[PBE] HgCdS₂ [P3m1], -1.2% biaxial strain in the (10-10) plane: volume = 26.2 Å³ per atom
[MACE-MPA-0 (machine-learned potential)] Cd₅S₂SeTe₂ [R3m], -2% biaxial strain in the (0001) plane: volume = 30.4 Å³ per atom